Within HSE06, N on O's site with added H near the interface of amorphous HfO2 on amorphous In2O3 (0.6 Å into the amorphous In2O3 from interface 1) (remark: one site in one model; includes a wider rearrangement of the stack; the passivant doesn't stay bonded at the defect; its depth differs with its charge; not checked against measurements) is found to have a binding energy (positive if bound) relative to a free H atom (charge +1 before and after) of 4.01 eV.